DFT results

According to rev-vdW-DF2, CH3N(C)CHCH(O)N(CH)CH3/Co(0001) has a shortest bond from adsorbate C to surface Co of 1.83 Å, a shortest bond from adsorbate N to surface Co of 2.17 Å, a shortest bond from adsorbate O to surface Co of 1.98 Å, a shortest bond from adsorbate H to surface Co of 1.84 Å, a longest C-N bond length within the adsorbate of 1.49 Å and a C-C bond length within the adsorbate of 1.54 Å.